## BaTiO3 (barium titanium oxide) [#20], point defect Cs_Ba (site 1 of 2), 1-in-6 replacement
MACE-MPA-0 (machine-learned potential) results
substitution energy: 4.52 eV